{"formula": "tetragonal sodium lanthanum zirconium oxide (NaLaZr2O6)", "sg": "I-42m", "xc": "r²SCAN", "reciprocal of the direction-averaged inverse hole effective mass [m₀]": 1.252}
{"formula": "tetragonal lead ruthenium niobium oxide (Pb2RuNbO6)", "sg": "P4/mmm", "case": "on the lattice of Ba2RuNbO6", "xc": "GGA-PBE", "remark": "doubtful", "spin polarization near the Fermi level [%]": -54.60}
{"formula": "baddeleyite titanium dioxide", "xc": "SevenNet-0 (machine-learned potential)", "enthalpy of formation [eV/atom]": -3.03, "experiment": "TiO2 (rutile, P42/mnm): formation enthalpy = -944 kJ/mol (298.15 K)"}
{"formula": "rhombohedral cobalt ruthenium silicide (Co3RuSi4)", "sg": "R3", "xc": "GGA-PBE", "atomic volume [Å^3/atom]": 11.6}
{"formula": "monoclinic barium lead tin sulfide (BaPbSn2S4)", "sg": "C2/m", "case": "+1.5% biaxial strain in the (010) plane, other dimensions held", "xc": "MACE-MPA-0 (machine-learned potential)", "energy relative to the unstrained structure [meV/atom]": 2.838, "average in-plane stress (tensile positive) [GPa]": 1.024}
{"formula": "orthorhombic yttrium lead tantalum oxide (YPb2TaO6)", "sg": "Amm2", "case": "+1.5% uniaxial strain along [010]", "xc": "GGA-PBE", "average electron effective mass [m₀]": 0.46}
{"formula": "trigonal B2InLiSi2", "sg": "P-3m1", "case": "at 3 GPa", "xc": "DFT-LDA", "near-Fermi-level density of states (DOS, window half-width ≈ 0.2 eV) [states/eV per atom]": 0.228}
{"formula": "CdCuO2", "sg": "P21/m", "xc": "GGA-PBEsol", "near-Fermi-level density of states (DOS, window half-width ≈ 0.2 eV) [states/eV per atom]": 0.187}
{"formula": "Ga7N2P3As2", "sg": "Cm", "xc": "PBEsol0", "computed direct band gap [eV]": 1.930}
{"formula": "orthorhombic ordered Ba0.5Sr0.5FCl", "sg": "Imma", "xc": "r2SCAN+D4", "average electron effective mass [m₀]": 0.57}
{"formula": "tetragonal lithium cadmium hydride (LiCdH2)", "sg": "P4/mmm", "case": "at 2.5 GPa", "xc": "r2SCAN+D3(BJ)", "near-Fermi-level density of states (DOS, window half-width ≈ 0.2 eV) [states/eV per atom]": 0.157, "⟨v_F⟩ [10⁵ m/s]": 9.424}
{"formula": "monoclinic aluminum scandium tantalum oxide (AlScTa2O8)", "sg": "P2", "xc": "GGA-PBEsol", "⟨d_NN⟩ (Al site, 6-fold coordination) [Å]": 1.944}
{"formula": "germanium selenide", "case": "two-dimensional crystal, +1% biaxial strain in its plane", "xc": "PW91", "E_vac − E_CBM [eV]": 3.53}
{"formula": "orthorhombic CuOScTe", "sg": "Pmm2", "xc": "SevenNet-l3i5 (machine-learned potential)", "enthalpy of formation [eV/atom]": -1.30}
{"formula": "SrFeCO2", "sg": "P4/mmm", "case": "-1.2% biaxial strain in the (100) plane", "xc": "GGA-PBEsol", "total magnetic moment per atom [μ_B/atom]": 0.33}
{"formula": "orthorhombic cobalt nickel silicide (CoNiSi2)", "sg": "Pmn21", "xc": "r²SCAN", "atomic volume [Å^3/atom]": 11.7}